First-principles data

According to GGA-PBEsol, a (010)-oriented orthorhombic PtSi surface (7.2 Å film) (remark: doubtful) has a density of states at the Fermi level of 0.335 states/eV per atom.

According to optB88-vdW, SnTiS2Se2 (P2/m) has a density of states at the Fermi level of 0.267 states/eV per atom.

At the LDA level, a (11-20)-oriented ordered Ga0.125Al0.875 surface (R-3m) (5.5 Å film) shows a density of states at the Fermi level of 0.392 states/eV per atom.

According to vdW-DF-C09, an isolated sheet of ordered Zr0.5Ti0.5Se2 (P2/m) (1 layer) has a density of states at the Fermi level of 0.151 states/eV per atom.